DFT results

tetragonal Ba2Lu2O5 [P4/mmm, #123], N_O (6-fold site), 1-in-20 replacement / r2SCAN+rVV10 / total magnetic moment per cell 1 Bohr magnetons / maximum local spin moment 0.494 Bohr magnetons
ferroelectric orthorhombic hafnium oxide, (110) face, thickness t = 7.2 Å / HSE06 / IP 6.73 eV
monoclinic Rh4Ni [C2/m, #12] / optB88-vdW / total magnetic moment per atom 0.09 μB/atom
rhombohedral KBiSTe [R3m, #160], (11-20) face, thickness t = 4.3 Å / HSE12 / EA 2.18 eV
rhombohedral KAlC2O6 [R-3, #148], N_O, doped with 16.7% nitrogen / r2SCAN+D4 / total magnetic moment per cell 1 Bohr magnetons / maximum local spin moment 0.462 Bohr magnetons
tetragonal Co2Ni [I4/mmm, #139] / MEAM (force field) / bulk modulus 200 GPa
Zr3TiVN5 [Imm2] / LDA (remark: not the ground state; doubtful: it includes the strain energy of another functional's geometry) / ΔH_f -2.14 eV atom⁻¹
B19 TiAu, (100) face, thickness t = 4.6 Å / PBEsol+SOC / DOS within ~0.2 eV of E_F 1.316 states/eV per atom / maximum local spin moment 0.965 Bohr magnetons / maximum absolute site-resolved orbital moment m_orb 0.020 Bohr magnetons
trigonal Ca3Cu2Zn2P4 [P-3m1, #164], neutral Zn_P (4-fold site), periodic cell with 44 atoms / N12-SX (remark: doubtful) / total magnetic moment per cell 0.498 Bohr magnetons / maximum local spin moment 0.027 Bohr magnetons
TaNiSi [R-3m], Al substituting for Si, 1 in 8 / PBEsol / DOS within ~0.4 eV of E_F 0.566 states/eV per atom
orthorhombic CdZnGeO4 [Imma, #74], In_Zn, 1-in-4 replacement / PET-MAD-S 1.6+D3(BJ) (machine-learned potential) / ΔE_sub 0.08 eV
tetragonal cupric oxide [P4_2/mmc, #131], F_O, doped with 25% fluorine / HSE06 / DOS within ~0.4 eV of E_F 0.456 states/eV per atom